compound  case  theory  remark  ⁶⁷Zn quadrupole coupling constant (C_Q) [MHz]
amorphous InGaZnO4 (cooled at 270 K/ps)  Zn atom (bonded to 4 O; 2.38 Å from the defect) at interstitial H (charge +1; as a hydroxyl; nearest metals Ga at 2.4 Å, Zn at 2.4 Å, Zn at 2.6 Å, Zn at 2.9 Å and Zn at 3.2 Å)  LAK on r2SCAN geometries  such values missed their lab check; a learned potential made the glass  -20.6